{"formula": "NH2-functionalized (101) face of α-cristobalite SiO2 (4.9 groups/nm²)", "case": "band of the antisymmetric Hf-Cl stretch of Cl bonded to Hf (mixed with the symmetric Hf-N stretch of NH2 bonded to Hf and Si; one mode per cell) at the reacting site after the step N-H* + HfCl4 → N-HfCl3* + HCl, lateral cell size 1.6 nm²", "xc": "rev-vdW-DF2", "remark": "one of several forms of this termination; the product may have lower forms", "average length of the bonds undergoing the stretching vibration [Å]": 2.420}